Computed values

When F bound to the Ta vacancy in AlCTa$_2$ (space group P6$_3$/mmc, #194) (F neighboring 3 Al and 1 Ta, vacancy creation included, reference states: F$_2$(g) for added F, elemental tantalum for removed Ta) is calculated with PBEsol on rescaled r2SCAN geometries (remark: not checked against measurements), the solution energy E$_{sol}$ excluding zero-point energy is 0.59 eV and the ΔE$_{sol}$ (with r2SCAN ZPE correction) is 0.60 eV.
We ran LAK on r2SCAN geometries on a Ga atom (neighbours O at 1.85, 1.88, 1.92, 1.94 and 2.23 Å; nearest metal Zn at 2.91 Å; 2.34 Å from the defect) at an O vacancy (charge +2; the missing O was bonded to 2 In and 1 Ga; nearest metals Ga at 2.3 Å, In at 2.5 Å, Zn at 2.6 Å, In at 2.9 Å and Zn at 3.2 Å) in amorphous InGaZnO$_4$ generated with a cooling rate of 3 K/ps (remark: such values missed their lab check; a learned potential made the glass; includes a lasting rearrangement of the glass) and found that its C_Q (e²qQ/h) of ⁷¹Ga is -28.9 MHz and its quadrupole asymmetry parameter η is 0.48.
When the etch step (*Si)(*SiH)2Si• + BCl3(g) → (*Si)(*SiH)2SiCl + BCl2(g) (the dangling bond taking Cl from BCl3) on Si(110), with one H on each top Si atom (1.25 nm² cell) is calculated with r2SCAN+rVV10, the Si-Cl distance at the transition state (a bond that the reaction forms) is 2.18 Å and the chlorine–boron separation in the transition state for the bond that breaks is 2.20 Å.
When La$_\text{Zr}$ in zircon-type O$_4$SiZr (charge +1, spin 1, about C1 symmetry, nucleus: La with 8 O at 2.30 to 2.60 Å, part of the defect, 4.86 Å from the atom with the most spin) is calculated with HSE06 (remark: the defect's images may have set the spin's place), the Voronoi spin population of the atom is 0.011 electrons, the net s-electron spin within the atom's projector augmented-wave sphere is 0.001 electrons, the N$_p$↑ − N$_p$↓ in the atom's PAW sphere is 0.011 electrons, the d contribution to the site's PAW-sphere spin magnetisation is -0.001 electrons and the f-orbital spin population in the atom's PAW sphere is 0.001 electrons.